{"formula": "Fe₂GaMn (110) surface", "sg": "Fm3̄m", "case": "thickness t = 7.9 Å", "xc": "DFT-r2SCAN", "remark": "not the ground state", "average DOS within approximately ±0.2 eV of the Fermi level [states/eV per atom]": 0.777, "spin polarisation in the vicinity of the Fermi level [%]": -33.36, "largest local spin magnetic moment μ_spin [Bohr magnetons]": 3.173}
{"formula": "BaCuZn₂ (112̄0) surface", "sg": "R3m", "case": "thickness t = 6.5 Å", "xc": "PET-OMat-S (machine-learned potential)", "surface energy γ [J/m²]": 0.59}